DFT results

r2SCAN+U gives Cr₃CoLi₃O₈ in R3̄m, No. 166 a formation energy from the elements of -2.12 eV per atom.
r²SCAN gives GaRh₄Ni₄ in I4/mmm, No. 139 a formation energy from the elements of -0.10 eV per atom.
r²SCAN predicts that Pd₄Sr₂As₃P in P4̄m2, No. 115 has a formation energy from the elements of -0.83 eV per atom.
r²SCAN gives PaLaN₂Se in I4mm, No. 107 a formation energy from the elements of -2.04 eV per atom.
r²SCAN gives GaZr₃CN in P3̄m1, No. 164 a formation energy from the elements of -1.19 eV per atom.
r²SCAN predicts that NiLaAs₂ in Cmcm, No. 63 has a formation energy from the elements of -1.01 eV per atom.
r²SCAN predicts that Zn₃TiZr₂ in P4/mmm, No. 123 has a formation energy from the elements of -0.29 eV per atom.
r²SCAN gives GaWRu₂ in Fm3̄m, No. 225 a formation energy from the elements of -0.15 eV per atom.
r²SCAN gives K₂WO₉P₂ in C2/c, No. 15 a formation energy from the elements of -2.43 eV per atom.
r²SCAN gives Al₂Ag₅Mg in I4/mmm, No. 139 a formation energy from the elements of -0.08 eV per atom.
r²SCAN predicts that Pt2CrAl in I4/mmm has a formation energy from the elements of -0.77 eV per atom.
r2SCAN+rVV10 gives ZnHoCsSe₃ in Cmcm, No. 63 a formation energy from the elements of -1.67 eV per atom.
r²SCAN gives Sr₄Ba₅ in I4/mmm, No. 139 a formation energy from the elements of -0.01 eV per atom.
r2SCAN+rVV10 predicts that K2PdBrCl3 in Amm2 has a formation energy from the elements of -1.57 eV per atom.
r2SCAN+U gives V₂P₃O₁₁ in P1̄, No. 2 a formation energy from the elements of -2.50 eV per atom.
r²SCAN gives Al₅FeHf in P4/mmm, No. 123 a formation energy from the elements of -0.34 eV per atom.
r²SCAN predicts that FeGe₂ in P4/mmm, No. 123 has a formation energy from the elements of 0.14 eV per atom.
r2SCAN+rVV10 predicts that SnZrTe₄ in Cmc2₁, No. 36 has a formation energy from the elements of -0.64 eV per atom.
r²SCAN predicts that GaZn₄Au₂ in C2/m, No. 12 has a formation energy from the elements of -0.14 eV per atom.
r²SCAN predicts that Ru₂As₃ in C2/m, No. 12 has a formation energy from the elements of -0.31 eV per atom.
r²SCAN gives Ni₂Ti₃Zr₂ in C2/m, No. 12 a formation energy from the elements of -0.21 eV per atom.
r²SCAN gives Sc3Ir2Ga4 in C2/m a formation energy from the elements of -0.87 eV per atom.
r²SCAN predicts that Mo₂Ti₃ in R3̄m, No. 166 has a formation energy from the elements of -0.10 eV per atom.
r²SCAN gives PtOsLa₂P₂O₂ in P4̄m2, No. 115 a formation energy from the elements of -2.09 eV per atom.